Simulation summary

formula & symmetry & case & theory & remark & surface formation energy [J/m²] \\
\hline
Zr$_8$Au(001) slab & No. 139 & 6.3 Å film & r2SCAN+SOC & doubtful: it includes the strain energy of another functional's geometry & 1.57 \\
Pt$_3$Pd$_2$(110) slab & No. 139 & 5.8 Å film & r2SCAN+SOC & - & 1.96 \\
Cd$_3$ZnS$_2$Te$_2$(11$\bar{2}$0) slab & No. 156 & 4.3 Å film & MACE-MPA-0+D3(BJ) (machine-learned potential) & - & 0.34 \\
SrCaAuAg(110) slab & No. 216 & 7.9 Å film & DFT (PBEsol) & - & 0.61 \\